DFT results

At the HSE06 level, La on Ba's site in Ba2NH (R-3m) (remark: further charges may be stable) shows a (0/1+) thermodynamic transition level above the valence band edge of 1.98 eV and a (0/1+) thermodynamic transition level below the conduction band edge of 0.00 eV.